DFT results

Formula	Symmetry	Theory	Result	measured
CsNb<sub>7</sub>W<sub>2</sub>Si<sub>18</sub>N<sub>36</sub>	P-6m2	r2SCAN	calculated density 4.10 g/cm³; energy relative to competing phases 65 meV atom⁻¹; atomisation energy per atom 6.13 eV/atom	-
L12 Ni<sub>3</sub>Ge	Pm-3m	r2SCAN	calculated density 9.37 g/cm³; energy relative to competing phases -37 meV atom⁻¹; atomisation energy per atom 4.70 eV/atom; density of states at the Fermi level 0.53 per eV per atom	-
Be<sub>2</sub>SiC<sub>2</sub>	P4<sub>2</sub>/nmc	r2SCAN+rVV10	calculated density 2.84 g/cm³; energy relative to competing phases 185 meV atom⁻¹; atomisation energy per atom 5.72 eV/atom	-
TlYO<sub>2</sub>	R-3m	r2SCAN	calculated density 8.00 g/cm³; energy relative to competing phases 103 meV atom⁻¹; atomisation energy per atom 5.54 eV/atom	-
CsIr<sub>2</sub>Al<sub>9</sub>	I4<sub>1</sub>/amd	r2SCAN	calculated density 5.95 g/cm³; energy relative to competing phases 129 meV atom⁻¹; atomisation energy per atom 4.31 eV/atom; density of states at the Fermi level 0.33 per eV per atom	-
La₅AuTe₄	C2/m, no. 12	r2SCAN+rVV10	calculated density 7.03 g/cm³; energy relative to competing phases 15 meV atom⁻¹; atomisation energy per atom 5.13 eV/atom; density of states at the Fermi level 0.62 per eV per atom	-
MgZrN2	Fd-3m	r2SCAN	calculated density 5.18 g/cm³; energy relative to competing phases 16 meV atom⁻¹; atomisation energy per atom 5.84 eV/atom	-
K7Nb8O24	Pm-3m	r2SCAN	calculated density 4.58 g/cm³; energy relative to competing phases 43 meV atom⁻¹; atomisation energy per atom 5.93 eV/atom; density of states at the Fermi level 0.35 per eV per atom	-
Na<sub>2</sub>Al<sub>2</sub>Si<sub>2</sub>Te<sub>2</sub>Se<sub>5</sub>S	P-1	r2SCAN+rVV10	calculated density 3.56 g/cm³; energy relative to competing phases 39 meV atom⁻¹; atomisation energy per atom 3.75 eV/atom	-
rutile-type zirconium oxide	-	r2SCAN	calculated density 5.30 g/cm³; energy relative to competing phases 62 meV atom⁻¹; atomisation energy per atom 7.47 eV/atom	ZrO2 (baddeleyite, P21/c): density 5.826 g/cm³; ZrO2 (monoclinic, P21/c): cohesive energy 7.63 eV per atom (atomization enthalpy at 298 K, thermochemical cycle)
BaLa4Au4	Immm	r2SCAN	calculated density 8.66 g/cm³; energy relative to competing phases 46 meV atom⁻¹; atomisation energy per atom 4.25 eV/atom; density of states at the Fermi level 0.85 per eV per atom	-
CsNb<sub>2</sub>Ge<sub>2</sub>As<sub>2</sub>	I4/mmm	r2SCAN+rVV10	calculated density 6.80 g/cm³; energy relative to competing phases 83 meV atom⁻¹; atomisation energy per atom 4.58 eV/atom; density of states at the Fermi level 0.38 per eV per atom	-
Ta<sub>2</sub>W<sub>2</sub>Pt	P4/nmm	revTPSS	calculated density 18.84 g/cm³; density of states at the Fermi level 0.46 per eV per atom	-
Be<sub>3</sub>WN<sub>4</sub>	Pmn2<sub>1</sub>	r2SCAN	calculated density 6.23 g/cm³; energy relative to competing phases -10 meV atom⁻¹; atomisation energy per atom 5.79 eV/atom	-
CoNiSn<sub>3</sub>	Pnnm	r2SCAN	calculated density 8.51 g/cm³; energy relative to competing phases 65 meV atom⁻¹; atomisation energy per atom 3.81 eV/atom; density of states at the Fermi level 0.44 per eV per atom	-
Lu3Co	Pnma	r2SCAN	calculated density 10.47 g/cm³; energy relative to competing phases 9 meV atom⁻¹; atomisation energy per atom 4.52 eV/atom; density of states at the Fermi level 0.94 per eV per atom	-
Ni4Ga3Ge4	R-3	r2SCAN	calculated density 7.67 g/cm³; energy relative to competing phases 58 meV atom⁻¹; atomisation energy per atom 4.10 eV/atom; density of states at the Fermi level 0.32 per eV per atom	-
tellurium dioxide (TeO<sub>2</sub>)	Pbcn	r2SCAN+rVV10	calculated density 5.25 g/cm³; energy relative to competing phases 113 meV atom⁻¹; atomisation energy per atom 3.74 eV/atom	TeO2 (P41212): cohesive energy 241.8 kcal/mol; TeO2 (paratellurite, P41212): density 5.9 g/cm³ (single crystal, 293 K)
LiTa<sub>5</sub>O<sub>13</sub>	Pc	r2SCAN	calculated density 8.37 g/cm³; energy relative to competing phases 17 meV atom⁻¹; atomisation energy per atom 7.16 eV/atom	-
Ca<sub>8</sub>Hf<sub>3</sub>GeO<sub>16</sub>	P2<sub>1</sub>/m	r2SCAN	calculated density 5.38 g/cm³; energy relative to competing phases 30 meV atom⁻¹; atomisation energy per atom 6.36 eV/atom	-
Tl₂UCl₅	Pnma, no. 62	r2SCAN+rVV10	calculated density 6.12 g/cm³; energy relative to competing phases -23 meV atom⁻¹; atomisation energy per atom 3.97 eV/atom	-
ThMnB2	Pnma	r2SCAN	calculated density 9.58 g/cm³; energy relative to competing phases 119 meV atom⁻¹; atomisation energy per atom 5.71 eV/atom; density of states at the Fermi level 0.30 per eV per atom	-
LaRuOsSi<sub>2</sub>	I-4m2	PBEsol	calculated density 9.26 g/cm³; energy relative to competing phases -2 meV atom⁻¹; density of states at the Fermi level 0.45 per eV per atom	-
Li4CdIn2GeTe2S6	P2	r2SCAN	calculated density 3.82 g/cm³; energy relative to competing phases 47 meV atom⁻¹; atomisation energy per atom 3.34 eV/atom	-